Simulation summary

| crystal | space group | system | theory | r2SCAN+rVV10 work of adhesion Wad with Pd(001) [J/m^2] |
|---|---|---|---|---|
| ZnCo2O4 | Fd-3m | partner: Pd(001) | r2SCAN+rVV10 | 2.20 |